Task: estimate the r²SCAN+rVV10 with HSE06 band edges result for phosphorus at an interstitial site in monoclinic diarsenic triselenide (space group P2₁/c, monoclinic) (optimal growth conditions for doping, P at 0 eV on a chemical-potential scale where the pure element is 0) (remark: a lower state may be missing; not checked against measurements).
Answer: E_f(q = +3, EF = E_VBM) 0.08 eV, E_f(q = +2, EF = E_VBM) 0.69 eV, E_f(q = +1, EF = E_VBM) 0.91 eV, E_f(q = 0, EF = E_VBM) 1.62 eV, E_f(q = -1, EF = E_VBM) 2.48 eV and E_f(q = -2, EF = E_VBM) 4.60 eV

Q: What does hybrid DFT (HSE06) give for V_GaH_3 near the interface of amorphous Al₂O₃ on amorphous InGaZnO₄ (a-InGaZnO₄ side of interface 1, d = 0.4 Å) (remark: one site in one model; shallow levels aren't counted; includes a wider rearrangement of the stack)?
A: The energetically favored charge state with the Fermi level at the top of the valence band of amorphous InGaZnO₄ is 4 e and the stable charge state at the CBM of amorphous InGaZnO₄ is 0.00 e.

Task: estimate the DFT (r2SCAN) result for the carbon-oxygen pair (C_{Al}–Oᵢ) in α-aluminum(III) oxide (charge +2, C1 symmetry, local vibrational mode: the 2nd highest of 5) (remark: its lab check passed, but had no case like this).
Answer: ¹²C→¹³C isotope shift of the harmonic frequency for the defect's C atom -29.7 cm^-1, harmonic wavenumber shift Δν on substituting ¹⁸O for ¹⁶O at the defect's oxygen site -2.0 cm^-1 and Δω_harm (¹⁶O → ¹⁸O at an O site 1.37 Å from the defect C) -7.3 cm^-1

Q: What does r²SCAN ΔSCF on r²SCAN+rVV10 geometries give for a C atom (bonded to 2 H, C and Si) of gaseous trimethoxy(propyl)silane (Si(nPr)(OMe)3) (free molecule)?
A: The C 1s core ionization energy (vacuum-level reference, calibrated using one measured peak) is 289.78 eV, the C 1s core-level shift with respect to C bound to 4 H atoms in gaseous CH₄ is -1.06 eV, the C 1s CLS in the initial-state approximation, relative to C bonded to 4 H in an isolated CH₄ molecule is 0.03 eV and the final-state component ΔE_final of the C 1s shift from C bonded to 4 H in CH₄ gas is -1.09 eV.

Q: What does RPBE give for a 6-atom Co cluster on Ir(111) (unreacted with the surface) (remark: the same calculation in r2SCAN+rVV10 missed its lab check; a larger cell may hold a lower, longer shape)?
A: The energy of the heaped or upright form less the flat-lying form is 0.68 eV.

Task: estimate the ωB97M-V/SMD//B3LYP-D4 result for the aqueous cleavage of the Si-O bond of Si(OH)3-OGe(OH)3 (a cluster model of SiGe's oxide) by water (helped by H3PO4) (associative attack at 1 molar etchant, with 3 more water molecules included explicitly) (remark: this method missed its lab check; in ωB97M-V/SMD it lies below a neighboring minimum, so is no barrier from that side).
Answer: G(TS1) − G(separated reactants) for Si–O formation at 25 °C 58.6 kJ/mol

Q: What does HISS give for a Si dangling bond (backed by three Si, a centre of the Pb family) near the interface of SiO₂ on Si₀.₇₅Ge₀.₂₅(110) coherently strained to Si (0.9 Å into the Si0.75Ge0.25 from interface 1, total charge 0, reaction: Si• + H2 → Si-H + H) (remark: one path at one site in one model; the released atom ends up bonded, not free; the same calculation in HSE06 missed its lab check)?
A: The energy of the transition state with respect to the neutral dangling bond plus free H₂ is 1.35 eV and the reaction energy for infinitely separated reactants and products is 1.03 eV.

Q: What does PBE0-D3(BJ)//ωB97X-D3(BJ) give for the gas-phase ion-pair formation e⁻ + HfOI2 → HfI2⁺ + O⁻ + e⁻ (remark: not checked against measurements)?
A: The reaction threshold energy from thermochemistry at 0 K is 13.12 eV.

Task: estimate the PBE0-D3(BJ)//ωB97X-D3(BJ) result for the gas-phase dissociative electron attachment e⁻ + In(OMe)3 → In(OMe)2⁻ + OCH3 (remark: not checked against measurements).
Answer: reaction threshold energy from thermochemistry at 0 K 0.12 eV

Task: estimate the ωB97M-V//ωB97X-D3(BJ) result for the gas-phase dissociative ionization e⁻ + n-C3F7I → C2F5⁺ + CF2I + 2 e⁻ (parent molecule: heptafluoro-1-iodopropane).
Answer: reaction threshold energy from thermochemistry at 0 K 12.88 eV

Q: What does ωB97M-V//ωB97X-D3(BJ) give for the reaction Pt(O₂CH)⁺(g) → Pt⁺(g) + O₂CH(g) (remark: not checked against measurements; includes a large, rough spin-orbit shift)?
A: The reaction energy for dissociation at 0 K is 3.23 eV.

Q: What does r²SCAN on HSE06 geometries give for the vacancy-hydrogen pair (Vac_{B}–Hᵢ) in h-boron nitride (at the measured lattice, charge 0, spin 1, about C2v symmetry, nucleus: N with 3 B at 1.44 to 1.45 Å, 2.36 Å from the atom with the most spin, mean of 2 alike, the higher in isotropic coupling's size of 2 such) (remark: the sign means little, as η is near 1)?
A: The ¹⁴N nuclear quadrupole coupling constant is 0.38 MHz.

Q: What does HSE06 ΔSCF on r²SCAN geometries give for an In atom (neighbours O at 2.12, 2.12, 2.14, 2.16 and 2.18 Å; nearest metal Zn at 3.00 Å) in amorphous InGaZnO_x (In/Ga/Zn molar ratio 3/1/2) (sample 7, generated by quenching, no defect introduced) (remark: not checked against measurements; a learned potential made the glass)?
A: The In 3d core-level shift (CLS) from the mean In binding energy in the pristine film is -0.06 eV.

Task: estimate the DFT-PBEsol result for SrCd (space group Pm-3m) (r2SCAN structure).
Answer: average Fermi velocity 7.03 ×10⁵ m/s

Task: estimate the HSE06 (relaxed in HSE06) result for N on O's site in amorphous In-Ga oxide (In:Ga = 1:1) (at an O site originally bonded to Ga at 1.90 Å, Ga at 1.92 Å, In at 2.24 Å, Fermi level at the conduction band minimum, against ½N2 and ½O2) (remark: a learned potential made the glass; not checked against measurements, and a related check on crystals missed; one site in one model; may include the glass's own relaxation).
Answer: formation energy in charge state 0 4.32 eV and formation energy in charge state -1 3.37 eV

Q: What does HSE06-D3(BJ)//r²SCAN+rVV10 with a CCSD(T) cluster correction give for the etch step H(g) → H (on its neighbour Ge), with none of the surface's bonds parted (the first reaction of H• near the Ge-Ge back bond of (*Ge)3GeCl) on Ge(111), with one Cl on each top Ge atom (1.25 nm² cell) (remark: not checked against measurements)?
A: The reactant adsorption energy before reaction (negative means binding) is -0.01 eV.